Q: What does SevenNet-l3i5 (machine-learned potential) give for rutile GeO2 (001) (10.2 Å thick film)?
A: The surface energy is 1.87 J/m2.

Task: estimate the PBEsol result for BiIn (100) [P4/nmm] (14.7 Å thick film) (remark: doubtful).
Answer: density of states within about 0.2 eV of the Fermi level 0.524 states/eV per atom

Q: What does PBEsol give for a neutral S vacancy (5-fold site) in hexagonal CuS (supercell size: 36 atoms)?
A: The mean outward shift of the defect site's first shell of neighbours is -0.447 Å and the largest shift of a host atom is 0.572 Å.

Task: estimate the PET-OMAD-S+D3(BJ) (machine-learned potential) result for the (001) surface of WMo2Si6 [C222] (19.7 Å film).
Answer: surface energy 2.74 J/m2

Q: What does r²SCAN give for Al2In2P3As [Cm]?
A: The formation energy is -0.54 eV/atom.

Q: What does PBE give for Al2SbBi [I-42d]?
A: The formation energy is -0.05 eV/atom.

Q: What does PBEsol give for Au2Pt3Ag (100) [C2] (9.3 Å thick film)?
A: The density of states within about 0.2 eV of the Fermi level is 0.855 states/eV per atom.

Q: What does r²SCAN give for a sheet of PtS2 [P-3m1] (4 layers)?
A: The ionization potential is 5.51 eV.

Q: What does PBE give for AlB2P3 [P3m1]?
A: The lattice constant a is 3.417 Å and the lattice constant c is 8.653 Å.

Task: estimate the SevenNet-l3i5 (machine-learned potential) result for Fe7Nb5Ta [R3m].
Answer: transverse speed of sound in a polycrystal 2.628 km/s and elastic Debye temperature 363.1 K

Task: estimate the vdW-DF-cx result for a sheet of GeSSe [P21/m] (1 layer).
Answer: electron affinity 5.67 eV

Task: estimate the HSE06@PBE result for ordered Mg0.75Zn0.25O (010) [C2/m] (7.5 Å thick film).
Answer: electron affinity 2.93 eV